Computed values

| Crystal | Symmetry | Method | States at the Fermi level [per eV per atom] |
|---|---|---|---|
| Ca3MgCu | P21/m, #11 | r²SCAN | 0.79 |
| V4C2AsS | P-6m2, #187 | r²SCAN | 0.57 |
| Hf3Zr2Ni2 | C2/m | r²SCAN | 0.80 |
| SrPdH3 | Pm-3m | r²SCAN | 0.13 |
| CaMgZn4 | F-43m, #216 | r²SCAN | 0.34 |
| Ra5Al5Pb | P-6m2, #187 | r²SCAN | 0.37 |
| MgZrMn4 | F-43m | r²SCAN | 0.69 |
| Pd2Ag2Au7 | Immm, #71 | r²SCAN | 0.31 |